Simulation summary

Within LAK on r2SCAN geometries, an O atom (bonded to 1 In, 2 Ga and 1 Zn at 1.87 to 2.22 Å) in amorphous InGaZnO4 (cooled at 270 K/ps) (defect-free, quenched sample 5) (remark: such values missed their lab check; a learned potential made the glass) is found to have a quadrupole coupling C_Q of ¹⁷O of 3.80 MHz.